Computed values

K2CePd3S6 in #69; r2SCAN+SOC; valence spin splitting 0.00 meV; valence spin splitting coefficient α 0.00 eV Å; conduction spin splitting 0.00 meV; conduction spin splitting coefficient α 0.00 eV Å
SrIn2Cl4 in C2/m; r2SCAN+SOC; valence spin splitting 0.00 meV; valence spin splitting coefficient α 0.00 eV Å; conduction spin splitting 0.00 meV; conduction spin splitting coefficient α 0.00 eV Å
Li3P11 in #8; r2SCAN+SOC; valence spin splitting 0.00 meV; conduction spin splitting 4 meV
PtGeTe in Pca21; r2SCAN+SOC; valence spin splitting 120 meV; conduction spin splitting 37 meV
(H3O)CdCl3 in #62; r2SCAN+SOC; valence spin splitting 0.00 meV; valence spin splitting coefficient α 0.00 eV Å; conduction spin splitting 0.00 meV; conduction spin splitting coefficient α 0.00 eV Å
GeF2 in #19; r2SCAN+SOC; valence spin splitting 0.00 meV; conduction spin splitting 59 meV
K2Pt in #225; r2SCAN+SOC; valence spin splitting 0.00 meV; valence spin splitting coefficient α 0.00 eV Å; conduction spin splitting 0.00 meV; conduction spin splitting coefficient α 0.00 eV Å
RbLaTeCl2 in #63; r2SCAN+SOC; valence spin splitting 0.00 meV; valence spin splitting coefficient α 0.00 eV Å; conduction spin splitting 0.00 meV; conduction spin splitting coefficient α 0.00 eV Å
C15H12O4 in #4; r2SCAN+SOC; valence spin splitting 0.00 meV; conduction spin splitting 0.00 meV
ordered Hg0.25Zn0.75CO3 in #155; r2SCAN+SOC; valence spin splitting 0.00 meV; conduction spin splitting 0.00 meV
Cs2RbTlCl4 in #10; r2SCAN+SOC; valence spin splitting 0.00 meV; valence spin splitting coefficient α 0.00 eV Å; conduction spin splitting 0.00 meV; conduction spin splitting coefficient α 0.00 eV Å
RbPtPaS3 in #63; r2SCAN+SOC; valence spin splitting 0.00 meV; valence spin splitting coefficient α 0.00 eV Å; conduction spin splitting 0.00 meV; conduction spin splitting coefficient α 0.00 eV Å
LiBaAlP2 in #12; r2SCAN+SOC; valence spin splitting 0.00 meV; valence spin splitting coefficient α 0.00 eV Å; conduction spin splitting 0.00 meV; conduction spin splitting coefficient α 0.00 eV Å
KH2ICl8 in #2; r2SCAN+SOC; valence spin splitting 0.00 meV; valence spin splitting coefficient α 0.00 eV Å; conduction spin splitting 0.00 meV; conduction spin splitting coefficient α 0.00 eV Å
Na2LiAlF6 in #14; r2SCAN+SOC; valence spin splitting 0.00 meV; valence spin splitting coefficient α 0.00 eV Å; conduction spin splitting 0.00 meV; conduction spin splitting coefficient α 0.00 eV Å
Ba(BF4)F in Amm2; r2SCAN+SOC; valence spin splitting 71 meV; conduction spin splitting 0.00 meV
LaYS3 in Pnma; r2SCAN+SOC; valence spin splitting 0.00 meV; valence spin splitting coefficient α 0.00 eV Å; conduction spin splitting 0.00 meV; conduction spin splitting coefficient α 0.00 eV Å
Te2S3Cl in P-1; r2SCAN+SOC; valence spin splitting 0.00 meV; valence spin splitting coefficient α 0.00 eV Å; conduction spin splitting 0.00 meV; conduction spin splitting coefficient α 0.00 eV Å
ZrSe2Br2 in #12; r2SCAN+SOC; valence spin splitting 0.00 meV; valence spin splitting coefficient α 0.00 eV Å; conduction spin splitting 0.00 meV; conduction spin splitting coefficient α 0.00 eV Å
C5H6AgClN2O4 in #2; r2SCAN+SOC; valence spin splitting 0.00 meV; valence spin splitting coefficient α 0.00 eV Å; conduction spin splitting 0.00 meV; conduction spin splitting coefficient α 0.00 eV Å
Fr3PtH5 in #127; r2SCAN+SOC; valence spin splitting 0.00 meV; valence spin splitting coefficient α 0.00 eV Å; conduction spin splitting 0.00 meV; conduction spin splitting coefficient α 0.00 eV Å
Ba2Ta2TeO10 in #61; r2SCAN+SOC; valence spin splitting 0.00 meV; valence spin splitting coefficient α 0.00 eV Å; conduction spin splitting 0.00 meV; conduction spin splitting coefficient α 0.00 eV Å
NaTlPb2Br6 in #146; r2SCAN+SOC; valence spin splitting 15 meV; valence spin splitting coefficient α 0.38 eV Å; conduction spin splitting 170 meV; conduction spin splitting coefficient α 1.1 eV Å
AlSn4Se6 in #1; r2SCAN+SOC; valence spin splitting 97 meV; conduction spin splitting 0.00 meV; conduction spin splitting coefficient α 0.15 eV Å